1. 3C-SiC (F-43m), P on Si's site next to a vacancy of C, 3C polytype, charge +2, spin 1/2, about C3v symmetry, nucleus: Si with 4 C at 1.88 to 1.91 Å, 6.27 Å from the atom with the most spin, mean of 3 alike: PBEsol on HSE06 geometries spin-up minus spin-down electron count in the atom's Voronoi cell 0.005 electrons
2. sapphire (Al2O3), substitutional carbon on the aluminum site complexed with substitutional zinc on the aluminum site, charge -1, spin 1/2, about C1 symmetry, nucleus: C with 3 O at 1.36 to 1.40 Å, part of the defect and with the most spin: r2SCAN on HSE06 geometries spin-up minus spin-down electron count in the atom's Voronoi cell 0.683 electrons
3. HfO2 (Pca2_1), substitutional carbon on the oxygen site complexed with an oxygen monovacancy, charge +3, spin 1/2, on the O site with 3 Hf at a mean 2.10 Å and the O site with 4 Hf at a mean 2.18 Å, about C1 symmetry, nucleus: Hf with 5 O at 2.05 to 2.13 Å and 1 C at 2.20 Å, 2.2 Å from the atom with the most spin: HSE (remark: the electron may be partly the host's own) spin-up minus spin-down electron count in the atom's Voronoi cell 0.058 electrons, N_s↑ − N_s↓ in the atom's PAW sphere 0.002 electrons, N_p↑ − N_p↓ in the atom's PAW sphere 0.003 electrons, d-projected spin magnetization within the atom's PAW sphere 0.052 electrons
4. GaAs, substitutional boron on the gallium site complexed with antisite gallium on the arsenic sublattice, charge -1, spin 1/2, about Cs symmetry, nucleus: Ga with 1 Ga at 2.43 Å and 3 As at 2.48 to 2.50 Å, 2.43 Å from the atom with the most spin: PBEsol on HSE06 geometries spin-up minus spin-down electron count in the atom's Voronoi cell 0.007 electrons
5. Si, indium substitutional complexed with a platinum substitutional, charge 0, spin 1/2, about Cs symmetry, nucleus: Si with 4 Si at 2.35 to 2.36 Å, 3.76 Å from the atom with the most spin, mean of 2 alike: DD-PBE0 on HSE06 geometries spin-up minus spin-down electron count in the atom's Voronoi cell 0.026 electrons
6. diamond-cubic Ge (Fd-3m), interstitial Ti, at the measured lattice, charge +1, spin 3/2, about Td symmetry, nucleus: Ge with 4 Ge at 2.45 Å, 8.49 Å from the atom with the most spin, mean of 12 alike: r2SCAN on HSE06 geometries spin-up minus spin-down electron count in the atom's Voronoi cell 0.002 electrons
7. A-La2O3, substitutional copper on the lanthanum site, charge -1, spin 1/2, about Cs symmetry, nucleus: Cu with 4 O at 1.93 to 2.12 Å and 2 La at 3.20 Å, part of the defect and with the most spin: HSE spin-up minus spin-down electron count in the atom's Voronoi cell 0.672 electrons, N_s↑ − N_s↓ in the atom's PAW sphere 0.004 electrons, N_p↑ − N_p↓ in the atom's PAW sphere -0.004 electrons, d-projected spin magnetization within the atom's PAW sphere 0.694 electrons
8. AlN, substitutional platinum on the aluminum site, charge +2, spin 1/2, about Cs symmetry, nucleus: Pt with 4 N at 1.97 to 2.03 Å, part of the defect and with the most spin: DD-PBE0 on HSE06 geometries spin-up minus spin-down electron count in the atom's Voronoi cell 0.405 electrons
9. HfZrO4 (Pc), Al on Hf's site next to W on Hf's site, polar orthorhombic phase, Hf and Zr in alternate (001) planes, charge -1, spin 1, about C1 symmetry, nucleus: Zr with 7 O at 2.09 to 2.29 Å, 3.38 Å from the atom with the most spin: r2SCAN on HSE06 geometries spin-up minus spin-down electron count in the atom's Voronoi cell 0.010 electrons
10. zinc-blende SiGe (F-43m), Au on Si's site, an ordered alloy, charge +1, spin 1, about C1 symmetry, nucleus: Si with 4 Ge at 2.38 to 2.41 Å, 3.96 Å from the atom with the most spin, mean of 2 alike: r2SCAN on HSE06 geometries (remark: the ground state is unsure) spin-up minus spin-down electron count in the atom's Voronoi cell 0.037 electrons
11. baddeleyite (ZrO2), substitutional chlorine on the oxygen site complexed with hydrogen in an interstitial position, charge -1, spin 1/2, on the O site with 3 Zr at a mean 2.09 Å, about C1 symmetry, nucleus: Zr with 7 O at 2.05 to 2.34 Å and 1 Cl at 3.28 Å, 4.02 Å from the atom with the most spin: DD-PBE0 on HSE06 geometries spin-up minus spin-down electron count in the atom's Voronoi cell 0.028 electrons
12. HfSiO4 (I41/amd), P on Si's site next to a vacancy of Hf, charge 0, spin 1/2, about C1 symmetry, nucleus: Si with 4 O at 1.61 to 1.70 Å, 1.7 Å from the atom with the most spin: HSE (remark: this charge is never the stable one) spin-up minus spin-down electron count in the atom's Voronoi cell -0.004 electrons, N_s↑ − N_s↓ in the atom's PAW sphere -0.004 electrons, N_p↑ − N_p↓ in the atom's PAW sphere -0.009 electrons, d-projected spin magnetization within the atom's PAW sphere 0.003 electrons